Simulation summary

| crystal | theory | result |
|---|---|---|
| InGaP₂(112) [zincblende (110)]/BaCu₂Se₂(100) interface | r2SCAN+rVV10 | W_sep 1.26 J/m2; shortest interfacial contact distance 2.20 Å; interface dipole potential 0.0196 eV |
| PrN(100)/MgO(100) interface | r2SCAN+rVV10 | W_sep 0.574 J/m2; shortest interfacial contact distance 2.58 Å; interface dipole potential 0.188 eV |
| Ag₂GeO₃(010)/rhombohedral Al₂O₃(011̄2) interface | r2SCAN+rVV10 | W_sep 2.02 J/m2; shortest interfacial contact distance 1.81 Å; interface dipole potential -0.209 eV |
| Na(110)/HfMo₂(111) interface | r2SCAN+rVV10 | W_sep 1.56 J/m2; shortest interfacial contact distance 3.02 Å; Φ(Na) − Φ(HfMo₂) -1.82 eV |